Calculated properties

| Compound | Space group | Case | Functional | Remark | Result |
|---|---|---|---|---|---|
| adsorbate-free Si(001)-(2x1) | - | band of the rock of SiH3 bonded to Sn (2 modes per cell) at the reacting site after the step SiH4(g) → SiH3* + H* (at the two atoms of one dimer (bare Si and bare Sn)), 2.4 nm² surface cell | PBEsol | the product may have lower forms | harmonic vibrational frequency (intensity-weighted average) 452 cm⁻¹ |
| gas-phase reaction SiMe → Si + Me | - | - | a collision-limit estimate on CCSD(T)//PBE0-D3(BJ) | not checked against measurements | log₁₀ of the upper-bound high-pressure-limit rate coefficient in s⁻¹ at 200 °C -15.3; log₁₀ of the upper-bound high-pressure-limit rate coefficient in s⁻¹ at 300 °C -9.8; log₁₀ of the upper-bound high-pressure-limit rate coefficient in s⁻¹ at 400 °C -5.9 |
| monoclinic ZrO2 | P21/c | K migration by the interstitial mechanism, path: the lowest for long-range travel along one line, charge +1 | r2SCAN | a rival form or path lies close; not checked against measurements | migration energy Em at ΔV/V0 = -1.5% (hydrostatic) 2.212 eV; migration energy Em at ΔV/V0 = +1.5% (hydrostatic) 1.942 eV; diffusion barrier at -2% equibiaxial strain in the (001) plane 2.277 eV; diffusion barrier at +2% equibiaxial strain in the (001) plane 1.862 eV; Em under [100] uniaxial stress at -1% strain 2.149 eV; Em under [100] uniaxial stress at +1% strain 2.014 eV |
| dissociative attachment of a free electron to SiH(NCO) (gas phase, products Si(NCO)⁻ and H) | - | - | CCSD(T)//ωB97X-D3(BJ) | not checked against measurements | Eth (thermochemical, 0 K) 1.82 eV |
| the gas-phase dissociation Ir(CO)(PMe3)⁻ → Ir(PMe3)⁻ + CO | - | - | ωB97M-V//ωB97X-D3(BJ) | not checked against measurements; includes a large, rough spin-orbit shift; a ground state's spin is unsure | ΔE_diss(0 K) 2.98 eV |
| the gas-phase ligand exchange InCl3 + SiH2Cl2 → InHCl2 + SiHCl3 | - | - | ωB97M-V//ωB97X-D3(BJ) | not checked against measurements | enthalpy of activation at 298 K (singlet pathway, from separated reactants) 69.1 kJ/mol |
| amorphous InGaZnO4 with 6.9 OH per nm² | - | tetrakis(dimethylamido)hafnium adsorbed on a full inhibitor layer of aniline (bound by aniline + OH* → C6H6N* + H2O; 4.3 per nm²), less one molecule per cell,, 1.16 nm² cell, gas at 10 Pa | transition-state theory on HSE06-D3(BJ)//r2SCAN+rVV10 | not checked against measurements; one patch of a glass that a learned potential made; the slab has a lower form; with estimated vibrations | log10 θ_mol,eq (fractional, non-reactive) at 250 °C -6.7 |
| hydrogenated amorphous silicon carbonitride (a-SiCN:H, 39 at.% H, Si₃₆N₂₂C₂₈H₅₄ cell) | - | reaction Si-CH3 + H2O → Si-OH + CH4 of one molecule with one Si-CH3 bond, scission of one 1.85 Å bond chosen for its low-energy product, with 2 N and 2 C around the attacked silicon and 3 H and 1 Si around the leaving carbon, whose other bonds lie 108°, 110° and 114° from it | r2SCAN on r2SCAN+rVV10 geometries | not checked against measurements; the glass is a bond-switching model | energy of the pre-reaction complex relative to the gas-phase molecule and the bare glass -0.28 eV |
| hexagonal lanthanum oxide | P3̄m1, trigonal | H interstitial neighboring an O self-interstitial, charge 0, spin 1/2, about Cs symmetry, nucleus: H with 1 O at 1.00 Å and 3 La at 2.70 to 2.81 Å, part of the defect, 3.08 Å from the atom with the most spin | PBEsol on HSE06 geometries | this charge is never the stable one | ¹H isotropic hyperfine coupling constant -5.27 MHz; ¹H anisotropic hyperfine constant b (A∥ = a + 2b) 13.4 MHz; Voronoi spin population of the atom 0.016 electrons |
| sinoite (disilicon dinitride oxide) | - | Sn substituting for Si, charge -1, spin 1/2, about C1 symmetry, nucleus: Si with 1 O at 1.61 Å and 3 N at 1.66 to 1.75 Å, 3.07 Å from the atom with the most spin | HSE06 | this charge is never the stable one; the isotropic part lacks core polarization | Si-29 contact hyperfine constant 5.59 MHz; ²⁹Si anisotropic hyperfine parameter b (with A∥ = a + 2b) -1.41 MHz |
| scission of surface-bound Rh(CO)₄ into surface-bound Rh(CO)₃ and CO on Rh(111) | - | - | RPBE//rev-vdW-DF2 | a ligand is bound by another atom than usual; no saddle, as the path falls straight to the products; the top lies below the separated reactants or products | proposed-path barrier height above the adsorbed initial state -0.05 eV |
| isolated neutral P–Mn atom pair | - | lowest-lying state found, central collision (b = 0), energy in the centre-of-mass frame | scalar-relativistic MP2 | not checked against measurements | apsis of the collision at 1 eV 1.812 Å; apsis of the collision at 3 eV 1.616 Å; apsis of the collision at 10 eV 1.379 Å; apsis of the collision at 30 eV 1.139 Å; apsis of the collision at 100 eV 0.894 Å; apsis of the collision at 300 eV 0.684 Å |
| amorphous multicomponent oxide with In, Ga and Zn cations in a mole ratio of 4:2:3 | - | Zn atom (bonded to 5 O at 1.93 to 2.48 Å), no defects, quench #5 | r2SCAN with semicore states | such values missed their lab check; a learned potential made the glass | QCC C_Q for Zn-67 -19.4 MHz |
| isolated neutral Ni–Te atom pair | - | lowest state found, referenced to the free atoms | scalar-relativistic MP2 | not checked against measurements; less sure, as one determinant describes the pair poorly | interatomic potential at 1.8 Å 0.811 eV; interatomic potential at 2 Å -1.818 eV; interatomic potential at 2.2 Å -2.599 eV |
| 0.25 ML O(hcp)/Ru(0001)-(2×2) | - | C atom (in CH3O3S; bonded to 3 H and S) of reacted MeSO3H (split into CH3O3S (on Ru) and H (on O)), at a coverage of 0.99/nm² | r2SCAN ΔSCF on r2SCAN+rVV10 geometries | its lab check passed, but had no case like this; other products may be lower; the hole is probably overscreened in this small cell | C 1s core-electron binding energy (CEBE) from EF on a scale anchored to one measured line 286.45 eV |
| AlB2-type niobium diboride | P6/mmm, hexagonal | structure optimized with r2SCAN | r2SCAN with spin–orbit coupling | - | ρλ along the a axis at constant λ 6.15 ×10⁻¹⁶ Ω m²; (ρ₀λ)_c, constant mean free path 5.88 ×10⁻¹⁶ Ω m²; ρλ product (constant mean free path, from the direction-averaged conductivity) 6.06 ×10⁻¹⁶ Ω m² |
| gaseous ScCl | - | name: scandium monochloride | ωB97M-V//ωB97X-D3(BJ) | a ground state's spin is unsure; spin-contaminated | E(anion, optimized) − E(anion, neutral geometry) -0.13 eV |
| rocksalt-structured AlN with 6.25% of its cation sites taken by Zn and 2.08% by Mo | - | σ = 0, single SQS configuration, Al₄₄Zn₃MoN₄₈ | r2SCAN+rVV10 | not checked against measurements | lattice parameter a 4.062 Å |
| Ti (titanium) | P6₃/mmc, hexagonal | Si interstitial | optB86b-vdW on r2SCAN geometries | not checked against measurements | heat of solution of Si from bulk silicon 0.85 eV |
| initially clean Ge(100)-p(2×2) with buckled dimers after adsorption of 18.8 O atoms per nm² | - | reaction H2O(g) → O(surface) + H2(g), 1.28 nm² supercell | rev-vdW-DF2//r2SCAN+rVV10 | r2SCAN+rVV10 missed its lab check on metals; a rebuilt layer, which a real surface needn't reach | average ΔE of reaction over the coverage range from zero to the present coverage -0.14 eV |
| a-HfO₂ with an OH site density of 6.7 sites/nm² | - | reaction Hf(NMe2)4 → HfC8H24N4(H)* (in which the surface's O-H bond parts, with what it took from the surface in brackets; Hf(NMe2)4 = tetrakis(dimethylamido)hafnium) at a full inhibitor layer of ethanol (bound by EtOH + OH* → C2H5O* + H2O; 5.9 per nm²), less one molecule per cell,, 1.19 nm² surface unit cell, gas-phase pressure of 10 Pa | transition-state theory on r2SCAN+rVV10 | not checked against measurements; a product has no bond to the surface, and might desorb; one patch of a glass that a learned potential made; the product can fall back, so it assumes a further step that takes 1 s; with estimated vibrations | log10 of the site-normalised net rate (s⁻¹) at 150 °C, parallel reactions not considered -20.2; log10 of the site-normalised net rate (s⁻¹) at 250 °C, parallel reactions not considered -20.3; log10 of the site-normalised net rate (s⁻¹) at 350 °C, parallel reactions not considered -20.4 |
| β-Si3N4(0001) with 6.0 NH2 and 6.0 NH per nm² | - | etch step (*N)2(*NH)Si(NH2) + HF(g) → (*N)2(*NH)SiF + NH3(g) (HF replacing NH2, with a neighbouring group of the surface as the proton's relay), 1.50 nm² cell | r2SCAN+rVV10 | - | length of the newly formed Si-F bond in the product 1.62 Å; length of the newly formed N-H bond in the product 1.01 Å |
| amorphous multicomponent oxide with In, Ga and Zn cations in a mole ratio of 4:1:1 | - | O atom (bonded to 2 In and 1 Ga; 3.76 Å from the defect) at an O vacancy (charge 0; the missing O was bonded to 1 In and 2 Ga; nearest metals Ga at 1.4 Å, In at 1.9 Å, Ga at 2.0 Å, In at 3.5 Å and In at 3.6 Å) | r2SCAN | not checked against measurements; a learned potential made the glass; with the core hole its sign may differ | initial-state ΔBE(O 1s) vs. the O mean in the defect-free film -0.44 eV; initial-state contribution to the O 1s binding energy shift, referenced to the same atom with no defect present -0.10 eV |
| C on Te's site in free-standing monolayer 2H-MoTe2 | - | - | HSE06 | such sites, shapes and spins missed their lab check | total magnetic moment (spin only) in charge state -1 1 Bohr magnetons; dNN(C–Mo), q = -1 2.01 Å; net Bader charge of C in the -1 charge state -1.05 e; total magnetic moment (spin only) in charge state -2 0.0 Bohr magnetons; dNN(C–Mo), q = -2 1.97 Å; net Bader charge of C in the -2 charge state -1.08 e |